crystal & space group & case & theory & remark & adsorption energy per F atom (against ½ F2, negative if bound, without zero-point energy) [eV] \\
\hline
MoP & P-6m2 & free-standing 0.84 nm thick (10-10) film, 6 atomic layers, unlike faces with the top one P-terminated, with 9.7 F atoms/nm² adsorbed in an ordered layer on the top face & PBEsol on rescaled r2SCAN geometries & not checked against measurements & -3.30 \\
copper dialuminide & I4/mcm, No. 140 & isolated 0.57 nm thick (110) slab, 5 atomic layers, both faces Al-terminated and cut 1.35 Å above the next Al layer, with 4.9 F atoms/nm² adsorbed in an ordered layer on the top face & RPBE on rescaled r2SCAN geometries & not checked against measurements & -4.34 \\
NiSi & Pnma & free-standing 0.84 nm thick (001) film, 12 atomic layers, both faces Si-terminated and cut 0.59 Å above the next Ni layer, with 5.9 F atoms/nm² adsorbed in an ordered layer on the top face & r2SCAN meta-GGA & not checked against measurements & -4.66 \\
scandium trialuminide & Pm-3m, No. 221 & isolated 1.02 nm thick (100) slab, 5 atomic layers, both faces Al-terminated, with 6 F atoms/nm² adsorbed in an ordered layer on the top face & RPBE on rescaled r2SCAN geometries & not checked against measurements & -3.97 \\
Al & Fm-3m & free-standing 0.69 nm thick (111) film, 3 atomic layers, with 7.3 F atoms/nm² adsorbed in an ordered layer on the top face & RPBE on rescaled r2SCAN geometries & not checked against measurements; partly reconstructed from the ideal cut & -3.84 \\
Mo & Im-3m & free-standing 0.63 nm thick (100) film, 4 atomic layers, with 10.1 F atoms/nm² adsorbed in an ordered layer on the top face & PBEsol on rescaled r2SCAN geometries & not checked against measurements & -4.33 \\
ruthenium & P63/mmc, No. 194 & isolated 0.7 nm thick (10-10) slab, 6 atomic layers, both faces Ru-terminated and cut 0.78 Å above the next layer, with 8.7 F atoms/nm² adsorbed in an ordered layer on the top face & r2SCAN meta-GGA & not checked against measurements; magnetic here, unlike the bulk, perhaps spuriously & -3.13 \\
molybdenum disilicide & I4/mmm, No. 139 & isolated 1.81 nm thick (110) slab, 8 atomic layers, with 5.6 F atoms/nm² adsorbed in an ordered layer on the top face & PBEsol on rescaled r2SCAN geometries & not checked against measurements & -3.61 \\